Simulation summary

Rb2VAs2 (Ibam), Cr substituting for V, 1 in 6; PBEsol+DMFT; largest local d moment surviving at long times in the paramagnet 2.896 μB; largest instantaneous d-shell magnetic moment 3.244 μB
YbB12 (Fm-3m), (001) surface, 11.2 Å film; PBEsol; work function 5.18 eV [experiment: YbB12 (phase not stated): work function 4.2 eV (compact sample, effective value at 1900 K, thermionic emission)]
KGeCl3 (P-1), neutral Cl vacancy (4-fold site), 30-atom cell; HSE06; average outward breathing displacement of the defect's nearest neighbours 0.747 Å; largest atomic shift in the host crystal 0.758 Å
FeNb (Pm-3m, no. 221); r²SCAN; DOS near E_F (about ±0.4 eV) 0.870 states/eV per atom; DOS spin polarization near E_F 37.66 %; largest local magnetic moment (spin contribution) 1.852 μB
MoSi2Ta2(100) surface (P4/mbm, no. 127), 13.1 Å film; PBEsol; DOS near E_F (about ±0.2 eV) 0.478 states/eV per atom
chalcopyrite As2MgSi (I-42d, no. 122), niobium-on-magnesium substitution, 1 in 16; LDA; total spin magnetic moment of the cell 1.018 μB; largest local magnetic moment (spin contribution) 0.575 μB
Y2CuAgSe4 (Pm); HSE06 (remark: doubtful: it includes the strain energy of another functional's geometry); YCuSe2–YAgSe2 mixing energy (P2/m endmembers as reference) 11.13 meV atom⁻¹
RbK2H2F (I4/mmm), (100) surface, 7.9 Å film; HSE06; theoretical lowest direct bandgap 3.423 eV
CRu2YZn2 (P4/mmm, no. 123), neutral hydrogen interstitial, 24-atom cell; HSE06; DOS near E_F (about ±0.4 eV) 0.310 states/eV per atom
Co3Si2 (P-3m1, no. 164); r²SCAN (remark: doubtful: it includes the strain energy of another functional's geometry); formation enthalpy -0.31 eV per atom
PRbZn (P63/mmc, no. 194), arsenic-on-phosphorus substitution, 1 in 18; PBEsol; theoretical width of the largest electronic gap close to E_F 0.687 eV; theoretical energy of the lowest unoccupied state relative to the highest occupied state 0.687 eV
LaAgMo2O8 (I-4), Cu substituting for Ag, 1 in 4; vdW-DF3-opt2 (remark: doubtful: it includes the strain energy of another functional's geometry); substitutional energy 0.49 eV
Mn2Si2Y (I4/mmm, no. 139), gallium-on-silicon substitution, 25% Ga; PBEsol+DMFT; largest local d moment surviving at long times in the paramagnet 2.027 μB; largest instantaneous d-shell magnetic moment 2.672 μB
GaPdRhZn(110) surface (F-43m, no. 216), 12.7 Å film; HSE06; work function 4.79 eV
IrGe4 (P3121), Ru substituting for Ir, 1 in 6; optB88-vdW; DOS near E_F (about ±0.4 eV) 0.261 states/eV per atom
As3CsMg2Zn2 (P-4m2, no. 115), barium-on-cesium substitution, 1 in 4; AM05 (remark: doubtful: it includes the strain energy of another functional's geometry); substitutional energy -0.32 eV